| compound | functional | first reactant's reacting Nb–Cl bond length [Å] | Mayer bond order in reactant 1 of the Nb–Cl bond involved in the reaction | q$_{Hirshfeld}$(Nb) in the first reactant [e] | reacting B-H bond distance in reactant 2 [Å] | B–H Mayer bond order in the second reactant (reacting bond) | Hirshfeld (stockholder) charge of boron in the second reactant [e] |
|---|---|---|---|---|---|---|---|
| gas-phase ligand-exchange reaction Nb(CH$_3$)$_3$Cl$_2$ + BH$_3$ → NbH(CH$_3$)$_3$Cl + BH$_2$Cl | ωB97X-D3(BJ) | 2.32 | 1.15 | 0.79 | 1.20 | 0.98 | 0.18 |